Calculated properties

At the r²SCAN level, W7Mo8Co (#221) shows a magnetic moment per atom of 0.00 μB per atom.

At the r²SCAN level, Fe7IrO12 (#146) shows an anisotropy field μ0H_A (self-consistent r2SCAN) of 19.7 T, a hardness parameter κ from self-consistent r2SCAN calculations of 5.89, a theoretical maximum BH product from self-consistent r2SCAN calculations of 16 kJ/m³ and a r²SCAN-calculated μ_0M_s of 0.28 T.